DFT results

Calculations on LaNi4Au (P-6m2) with DFT-PBEsol yield a ΔHf of -0.3 eV/atom.
Calculations on HfTiVN3 (P3m1) (at 4 GPa) with DFT-PBEsol yield a mean atomic volume of 10 Å³ per atom.